GeBiSbSe4 (space group No. 160), 2D form, 1-layer slab
functional: MACE-MPA-0 (machine-learned potential)
remark: doubtful: it includes the strain energy of another functional's geometry
heat of formation: -0.28 eV atom⁻¹

ordered MgAl0.5In0.5 (space group No. 10), Zn-for-Al substitution, 1/8 substitution
functional: PET-MAD-S 1.6 (machine-learned potential)
substitution energy E_sub: -0.08 eV

SnSi2Ge3 (space group No. 156), Sb-for-Ge substitution (next to 1 Ge and 3 Sn), 1/12 substitution
functional: r²SCAN
remark: doubtful: it includes the strain energy of another functional's geometry
substitution energy E_sub: 0.87 eV

(110)-oriented B2 cobalt aluminide surface (space group No. 221), 16.1 Å thick
functional: GGA-PBEsol
remark: doubtful: it includes the strain energy of another functional's geometry
surface energy σ: 2.40 J/m^2

(100)-oriented YSc4N5 surface (space group No. 12), 4.7 Å thick
functional: rev-vdW-DF2
remark: doubtful: it includes the strain energy of another functional's geometry
surface energy σ: 3.36 J/m^2

InGaZnO4 (space group R3m), (11-20) surface, 5.0 Å film
functional: GGA-PBEsol
ionization energy: 5.86 eV

(100)-oriented ZrTiN surface (space group No. 31), 6.4 Å thick
functional: GGA-PBEsol
E_vac − E_F: 2.59 eV

zinc-blende MgSe (space group F-43m), (110) surface, 12.6 Å film
functional: HSE06@PBE
calculated E_g^dir: 3.691 eV
observed: bulk MgSe (zinc blende, F-43m): band gap 4.05 eV (300 K)

Mg3SnPb2S3Se3 (space group No. 8)
functional: PBE0@PBE
calculated band gap: 1.76 eV

(11-20)-oriented CuGaAsBr surface (space group No. 160), 4.1 Å thick
functional: PBE+D4
calculated E_g^dir: 1.744 eV

InGa2AsSb2 (space group P3m1), (11-20) surface, 4.3 Å film
functional: GGA-PBEsol
mean nearest-neighbour (NN) spacing: 2.547 Å
film thickness (nucleus to nucleus): 2.784 Å
smallest interatomic separation: 2.443 Å

β-silicon nitride, neutral H at an interstitial site, in the silicon-rich limit, using a cell of 28 atoms
functional: SevenNet-l3i5 (machine-learned potential)
formation enthalpy: 1.22 eV